Calculated properties

When an O atom (bonded to 2 In and 1 Zn; 3.94 Å from the defect) at an O vacancy (charge +2; the missing O was bonded to 2 In and 1 Zn; nearest metals In at 1.9 Å, In at 2.3 Å, Zn at 2.4 Å, Ga at 3.4 Å and Ga at 3.5 Å) in a-InGaZnO4 is calculated with r2SCAN (remark: not checked against measurements; a learned potential made the glass; includes a lasting rearrangement of the glass; without the cell's charged background, about 0.2 eV higher per unit of positive charge; with the core hole its sign may differ), the O 1s XPS binding energy shift (initial-state approximation) referenced to the mean of all O sites in the defect-free film is -0.19 eV and the initial-state ΔBE(O 1s) vs. the same atom without the defect is 0.07 eV.